r2SCAN meta-GGA gives inverse spinel magnesium indium sulfide [Imma] a formation enthalpy of -1.04 eV/atom.
r2SCAN meta-GGA gives Fe1 O5 Rb3 [I4/mcm] a formation enthalpy of -1.40 eV/atom.
r²SCAN+U predicts that Mn4 O11 Sr4 [Cmmm] has a formation enthalpy of -2.55 eV/atom.
r2SCAN meta-GGA predicts that Hf1 Zr2 [P-62m] has a formation enthalpy of 0.01 eV/atom.